Simulation summary

Cd₃Zn₂TeSe₄ [Imm2, no. 44] by G0W0 with spin-orbit coupling -> calculated band gap Eg 1.49 eV